| compound | case | functional | remark | incorporation energy E_inc (free-gas reference, negative means bound) [eV] |
|---|---|---|---|---|
| hydrogenated amorphous silicon carbonitride (SiCN:H) with 39% H (modelled as Si36N22C28H54) | one CO molecule, at one cell's lowest site, centred 2.22 Å from the nearest atom of the undisturbed glass, closest contact O to H 2.52 Å | rev-vdW-DF2 on r2SCAN+rVV10 geometries | not checked against measurements; the glass is a bond-switching model; for the intact gas, which may also react with the glass | -0.18 |